At the DFT (LDA) level, rhodium scandium bromide (RhScBr6) (space group No. 5) shows a theoretical smallest direct gap of 1.526 eV.
According to PET-OMat-S (machine-learned potential), CuTlGeS4 (space group No. 82) has an energy of formation of -0.3 eV per atom.